DFT results

When a $\mathrm{As_{Te}}$ center (site 3 of 3) in Ti$_4$S$_2$Se$_3$Te$_3$ [P3m1] (1 in 9) is calculated with DFT-LDA (remark: doubtful: it includes the strain energy of another functional's geometry), the substitution energy is 1.01 eV.